DFT results

Co4NiCu (space group P3m1), (11-20) surface, 4.9 Å film by vdW-DF => density of states within about 0.2 eV of the Fermi level 1.206 states/eV per atom, spin polarisation near the Fermi level -73.98 %, largest spin moment on one atom 1.864 μB
AgZnGaTe₃ (space group Cm), (010) facet, 10.8 Å thick by SCAN => electron affinity 3.8 eV
MgIn2Bi (space group P4/mmm), neutral Bi-on-In antisite, 32-atom cell by LDA => density of states within about 0.4 eV of the Fermi level 0.432 states/eV per atom
HfTi₄NbN₆ (space group P3m1), substitutional Sn on the Ti site (site 1 of 4), substituted fraction x = 1/16 by GGA-PBEsol => density of states within about 0.4 eV of the Fermi level 0.421 states/eV per atom
In₂Ga₃As₃Sb₂ (space group Imm2) by PET-OMat-S+D3(BJ) (machine-learned potential) => elastic Debye temperature 244.7 K
BaAu₂GeTe₄ (space group I222), (010) facet, 7.9 Å thick by HSE => calculated band gap 1.9 eV
Zr₂TiS₆, ultrathin sheet by r²SCAN => ionization energy 6.6 eV
Sc₄RhPdGa₂ (space group R-3m), neutral Rh monovacancy, supercell of 32 atoms by HSE => density of states within about 0.4 eV of the Fermi level 0.432 states/eV per atom
Ta10Ge7 (space group P-31m), Sn substituting for Ge (6-fold site), 1 in 14 by mBEEF (remark: doubtful: it includes the strain energy of another functional's geometry) => substitution energy 2.4 eV
K₂NaZnF₆ (space group I4/m), substitutional Cd on the Zn site, substituted fraction x = 1/4 by GGA-PBEsol => density of states within about 0.4 eV of the Fermi level 0.595 states/eV per atom
rock-salt HgS by GGA-PBEsol => reflectance at 589 nm 38.36 %, refractive index at 589 nm 4.129, refractive index at 193 nm 1.133, extinction coefficient at 193 nm 1.476; vs measured: HgS (cinnabar, P3121): refractive index 2.854 (at 589 nm)
Sc4PdAu2Ga (space group R-3m) by HSE => density of states within about 0.4 eV of the Fermi level 0.486 states/eV per atom